Hf4MnPd (P4/mmm) / r2SCAN / T_C: 447 K / magnetic ordering temperature in the mean-field approximation: 568 K / Weiss constant θ: 568 K / spin wave (SW) bandwidth W_SW: 120 meV
Al6CuMn5 (Cmmm, #65) / r2SCAN + SOC / local orbital moment on Cu for spin quantisation along the c axis: 0.004 μ_B
AuLaCaSi3 (Fmmm, #69), 197Au Mössbauer spectroscopy / r2SCAN / electric quadrupole splitting at the gold nucleus: 1.95 mm/s / electric field gradient V_zz at Au: 18.0 ×10²¹ V/m² / electric field gradient asymmetry η at the gold nucleus: 0.32
2H-WS2, Zr_W / HSE06 (remark: this method failed its lab check on such levels) / acceptor level (0/-1) above E_v: 0.23 eV